First-principles data

[r2SCAN+rVV10] orthorhombic InMgCs2Sb2 (Ibam): ε′(633 nm) = 9.5, imaginary part of the dielectric function at 633 nm = 11
[DFT (r2SCAN)] orthorhombic AlFe6Hf5 (Immm): ε′(633 nm) = 13, imaginary part of the dielectric function at 633 nm = 22
[r2SCAN+rVV10] monoclinic BiSn2Y6Se3 (C2/m): ε′(633 nm) = 6.9, imaginary part of the dielectric function at 633 nm = 11
[DFT (r2SCAN)] monoclinic In2IrCa8 (C2/m): ε′(633 nm) = -4.9, imaginary part of the dielectric function at 633 nm = 15
[DFT (r2SCAN)] Mg8NiSn2 (Immm): ε′(633 nm) = -8.5, imaginary part of the dielectric function at 633 nm = 45
[DFT (r2SCAN)] tetragonal Al5Ni2Zr (I4/mmm): ε′(633 nm) = 3.0, imaginary part of the dielectric function at 633 nm = 20
[DFT (r2SCAN)] tetragonal SnAlHf6 (P4/mmm): ε′(633 nm) = -3.2, imaginary part of the dielectric function at 633 nm = 21
[DFT (r2SCAN)] tetragonal InGd2Ge2 (P4/mbm): ε′(633 nm) = 6.1, imaginary part of the dielectric function at 633 nm = 19
[DFT (r2SCAN)] cubic Bi4Ba3O12 (Im-3m): ε′(633 nm) = 1.9, imaginary part of the dielectric function at 633 nm = 1.3
[r2SCAN+rVV10] cubic DyPo (Fm-3m): ε′(633 nm) = -1.4, imaginary part of the dielectric function at 633 nm = 4.1
[DFT (r2SCAN)] ScZrCoZn (F-43m): ε′(633 nm) = -1.4, imaginary part of the dielectric function at 633 nm = 19
[DFT (r2SCAN)] orthorhombic W5Nb6Ta (Immm): ε′(633 nm) = -3.0, imaginary part of the dielectric function at 633 nm = 20
[DFT (r2SCAN)] YNiSn (P-62m): ε′(633 nm) = -2.0, imaginary part of the dielectric function at 633 nm = 22
[DFT (r2SCAN)] TaV2AuN (P4/mmm): ε′(633 nm) = 7.5, imaginary part of the dielectric function at 633 nm = 24
[DFT (r2SCAN)] La2Ni3IrSb4 (P-4m2): ε′(633 nm) = 0.70, imaginary part of the dielectric function at 633 nm = 16
[DFT (r2SCAN)] orthorhombic Al3Zn (Cmmm): ε′(633 nm) = -43, imaginary part of the dielectric function at 633 nm = 39
[DFT (r2SCAN)] monoclinic Sn2Ag2Ba3 (C2/m): ε′(633 nm) = 3.2, imaginary part of the dielectric function at 633 nm = 15
[DFT (r2SCAN)] La2AgSn (Fm-3m): ε′(633 nm) = 1.5, imaginary part of the dielectric function at 633 nm = 19
[DFT (r2SCAN)] orthorhombic Pt3Si2 (Cmcm): ε′(633 nm) = -1.6, imaginary part of the dielectric function at 633 nm = 17
[DFT (r2SCAN)] Y2MgIr2 (Immm): ε′(633 nm) = 0.04, imaginary part of the dielectric function at 633 nm = 16
[DFT (r2SCAN)] orthorhombic NiCaGe2 (Immm): ε′(633 nm) = -1.9, imaginary part of the dielectric function at 633 nm = 16
[DFT (r2SCAN)] monoclinic Sn2Ir2La (P2_1/m): ε′(633 nm) = -3.7, imaginary part of the dielectric function at 633 nm = 15
[DFT (r2SCAN)] MoNiP2 (P63/mmc): ε′(633 nm) = 12, imaginary part of the dielectric function at 633 nm = 21
[DFT (r2SCAN)] orthorhombic Zn3Ir2Ni (Cmmm): ε′(633 nm) = -1.9, imaginary part of the dielectric function at 633 nm = 18
[DFT (r2SCAN)] Sc2CoAl8 (P4/mmm): ε′(633 nm) = 6.7, imaginary part of the dielectric function at 633 nm = 26
[DFT (r2SCAN)] tetragonal CuRhSrSi2 (I-4m2): ε′(633 nm) = -4.9, imaginary part of the dielectric function at 633 nm = 6.1
[DFT (r2SCAN)] tetragonal BiPd12Sc3 (P4/mmm): ε′(633 nm) = 13, imaginary part of the dielectric function at 633 nm = 25
[r2SCAN+rVV10] triclinic Bi6IrRh (P-1): ε′(633 nm) = -1.6, imaginary part of the dielectric function at 633 nm = 32
[DFT (r2SCAN)] trigonal GaAg2Y3 (P-3m1): ε′(633 nm) = -0.23, imaginary part of the dielectric function at 633 nm = 13
[DFT (r2SCAN)] monoclinic Rh2BiSe2 (P2_1/m): ε′(633 nm) = 2.2, imaginary part of the dielectric function at 633 nm = 20
[DFT (r2SCAN)] tetragonal FeNbHf2 (P4/mmm): ε′(633 nm) = -5.2, imaginary part of the dielectric function at 633 nm = 19
[DFT (r2SCAN)] tetragonal Al4ZnRh (I4_1/amd): ε′(633 nm) = -8.4, imaginary part of the dielectric function at 633 nm = 6.8